Calculated properties

DFT-PBEsol gives CaZrSeO6 [P312, trigonal] ((11-20) biaxial strain, ε = -1.6%) a cell volume per atom of 12.6 A^3/atom.

hybrid DFT (HSE06) predicts that HfPd [P4/nmm, tetragonal] ((110) biaxial strain, ε = +1.5%) has a cell volume per atom of 18.7 A^3/atom.

r2SCAN+D3(BJ) gives FeNb2S6 [Cm, monoclinic] (uniaxial strain ε = -1.6% along [010]) a strain energy Es of 2.266 meV atom⁻¹ and a σ_uniaxial (tensile > 0) of -2.522 GPa.

DFT (r2SCAN) gives Ba3Fe2CuO8 [Pmmm, orthorhombic] (same cell size and shape as Sr3Fe2CuO8) a density of states within about 0.4 eV of the Fermi energy of 0.168 states/eV per atom, a spin polarisation near the Fermi level of 3.69 % and a largest on-site spin moment of 3.373 Bohr magnetons.

EV93 predicts that C18H16N2O4 [P-1, triclinic] (at a pressure of 1.5 GPa) (remark: doubtful) has a hole eff. mass (directional harmonic avg.) of 7.083 m₀.

DFT-PBEsol gives Ba2LuWO6 [I4/mmm, tetragonal] a density of states within about 0.4 eV of the Fermi energy of 0.293 states/eV per atom.

hybrid DFT (HSE06) predicts that Pd10AlGaAs2 [I4/mmm, tetragonal] has a B0 of 169 GPa.

DFT (r2SCAN) predicts that Nb8Cd [I4/mmm, tetragonal] has a calculated density of 8.632 g/cc, an average nearest-neighbor distance of 2.842 Å, a lattice constant a of 9.843 Å, a c of 3.398 Å and an average nearest-neighbor distance at the 14-coordinate Cd site of 3.091 Å.

MACE-MPA-0 (machine-learned potential) predicts that Sr2Ga2Bi [Cmmm, orthorhombic] ((001) biaxial strain, ε = +1%) has a strain energy Es of 1.132 meV atom⁻¹ and an average in-plane normal stress (+ tensile, − compressive) of 0.580 GPa.

MACE-MPA-0 (machine-learned potential) gives Sr2TiBiS6 [R-3, rhombohedral] a B0 of 54 GPa.

hybrid DFT (HSE06) predicts that PtZnPb2O6 [R3] (on the lattice of PtNiPb2O6) has a calculated band gap of 0.71 eV.

r2SCAN+rVV10 gives Co2Ag3Al3 [P4/mmm, tetragonal] (at a pressure of 2.5 GPa) (remark: doubtful) a local orbital moment on the most magnetic species of 0.037 Bohr magnetons.